First-principles data

compound; symmetry; system; theory; remark; result
m-Hf0.5Zr0.5O2 (-111) slab in vacuum (P21/c, 6 cation layers); -; Hf and Zr in alternate planes, bare, doped with 1 La for Hf and 1 F for O per 44 Å² cell, dopants in the second cation layer; r²SCAN+rVV10; not checked against measurements; "ECN_av(La) 6.7; average La–ligand distance in the first coordination shell 2.359 Å; average net Bader charge per La atom 2.15 e; ⟨CN⟩(F–cation) 3; average F–ligand distance in the first coordination shell 2.260 Å; average net Bader charge per F atom -0.79 e"
Si2N2O; Cmc21; vanadium (V, which isn't a vacancy) on Si's site, net spin 0 μB at charge +1 and 1 μB at charge 0; DFT-HSE06; such values missed their lab check; emission bandwidth at 0 K for electron capture by a center of charge +1 0.62 eV
second transition structure along the aqueous reaction pathway for water-induced Si–O scission in SiO2 modeled as a Si(OH)2F-OSiH3 cluster; -; "no further explicit waters, etchant at 1 mol/L, associative path; at this point: Si-O breaks and H transfer"; B3LYP-D4/C-PCM; -; "Si–O_LG distance (LG: leaving group) 1.890 Å; magnitude of the imaginary wavenumber 1344 cm-1"
O vacancy near where Al2O3 meets the (0001) face of 4H-SiC; -; 0.8 Å into the amorphous Al2O3 from interface 1, the Si face (0001) of 4H-SiC against Al2O3; HISS; "one site in one model; shallow levels aren't counted; includes a wider rearrangement of the stack; a lower structure may be missing"; "favored charge state with the Fermi energy at the 4H-SiC VBM 2 e; stable charge state for EF at the 4H-SiC conduction band minimum 0.00 e"
monoclinic ZrO2; -; substitutional ruthenium on the zirconium site (Ru_Zr), q = +2, S = 1, approximate C1 symmetry; DFT-HSE06; the ground state is unsure; "total spin population on the O atoms 0.61 electrons; total spin population on the Ru atoms 1.38 electrons; total spin population on the Zr atoms 0.01 electrons"
monoclinic HfO2; P21/c; Nb on Hf's site next to Sr on Hf's site, charge -2, spin 1/2, about C1 symmetry, nucleus: Sr with 7 O at 2.29 to 2.47 Å, part of the defect, 3.31 Å from the atom with the most spin; PBEsol on HSE06 geometries; -; "⁸⁷Sr quadrupole coupling e²Qq/h 38.5 MHz; Voronoi spin population of the atom 0.001 electrons"
slab of Ge(110) whose top-layer atoms are each capped with one H; -; etch step (*Ge)(*GeH)2GeCl + HCl(g) → (*GeH)2GeCl2 + *GeH (HCl breaking the Ge-Ge back bond), simulation cell of 1.36 nm²; r²SCAN+rVV10; -; "equilibrium length of the product's new Ge-Cl bond 2.19 Å; equilibrium length of the product's new Ge-H bond 1.54 Å"
trigonal Ta2N; P-31m, no. 162; interstitial helium diffusion; PBEsol on rescaled r²SCAN geometries; "not checked against measurements; reaching this path from the most stable site may cost more"; "Em (3D diffusion, without ZPE) 0.68 eV; Em for 3D diffusion (incl. r2SCAN ZPE) 0.66 eV"
clean Ta(110) surface; -; "surface Ta atom (bonded to 10 Ta, and to B of the adsorbate; level with the adsorbate-free surface's top heavy atom) beside the adsorbed product of the step BCl3 → BCl2* + Cl*, coverage 0.81 × 10¹⁴ cm⁻²"; r²SCAN on r²SCAN+rVV10 geometries; the product may have lower forms; "net Bader charge of the tantalum atom in the ground state 0.33 e; Ta Bader charge (core-hole state, incl. hole charge) -0.41 e"
the reactant complex of the gas-phase protolysis Ta(CH3O)2(CH3)Cl2 + CH3OH → Ta(CH3O)3Cl2 + CH4; -; singlet; r²SCAN-D4//ωB97X-D3(BJ); not checked against measurements; relative enthalpy ΔH at 298 K (isolated reactants taken as zero) -48.8 kJ/mol
monoclinic BiSbTe3; P2/m, no. 10; tungsten interstitial (W_i), atomically ordered alloy; r²SCAN+rVV10 with HSE06 band edges; "an unsure finite-size correction; a lower state may be missing; this method missed its lab check on levels"; no-phonon line energy for electron trapping by the defect in charge state +1 0.32 eV
reaction Si2Cl6* → 2 SiCl3* on Ni-terminated δ-Ni2Si(100) (axes b < a < c) precovered with 3.8 CO per nm²; -; in-plane cell area 1.05 nm²; rev-vdW-DF2; "this method missed its lab check on clean surfaces' barriers; the layer rearranges into a higher form than its reference, and a lower one may exist; DFT didn't follow the whole path"; "activation barrier relative to the adsorbed reactant 1.22 eV; TS energy vs. gas-phase reactant 0.57 eV"